DFT results

compound  space group  case  theory  ionization potential [eV]
rock-salt CaTe  Fm-3m  (100) surface  r²SCAN  4.87